alpha-quartz silica, -0.5% equibiaxial strain in (0001) | PBE | lowest q = 0 optical phonon frequency ν_opt (minus sign if imaginary): 112.5 cm^-1 | average ε_∞: 2.429 | orientationally averaged refractive index in the long-wavelength limit: 1.559 | refractive index difference n_e − n_o: 0.010 [observed: unstrained SiO2 (quartz (amethyst), P3121): size of the birefringence 0.009 (single crystal); unstrained SiO2 (quartz, P3121): refractive index 1.542 (red light); unstrained SiO2 (α-quartz, P3121): electronic permittivity 2.4]
In4GeO8 [C2/m] | SevenNet-l3i5+D3(BJ) (machine-learned potential) | lowest q = 0 optical phonon frequency ν_opt (minus sign if imaginary): 44.87 cm^-1
ordered GaTe0.5S0.5 [R-3m] | PET-OMAD-S (machine-learned potential) | lowest q = 0 optical phonon frequency ν_opt (minus sign if imaginary): 79.03 cm^-1
Mg3CdSSe3 [R3m] | LDA | lowest q = 0 optical phonon frequency ν_opt (minus sign if imaginary): 59.38 cm^-1 | average ε_∞: 5.172 | orientationally averaged refractive index in the long-wavelength limit: 2.274 | refractive index difference n_e − n_o: -0.018
vanadium tungsten oxide (VWO4) [I-4m2] | PET-MAD-S 1.6 (machine-learned potential) | lowest q = 0 optical phonon frequency ν_opt (minus sign if imaginary): 101.9 cm^-1
ordered W0.25Mo0.75S2 [P-6m2] | LDA | lowest q = 0 optical phonon frequency ν_opt (minus sign if imaginary): 23.57 cm^-1
Ge4Sn [I-4m2] | PET-MAD-S 1.6 (machine-learned potential) | lowest q = 0 optical phonon frequency ν_opt (minus sign if imaginary): 46.89 cm^-1
tetragonal perovskite BTO | SevenNet-0+D3(BJ) (machine-learned potential) | lowest q = 0 optical phonon frequency ν_opt (minus sign if imaginary): -93.02 cm^-1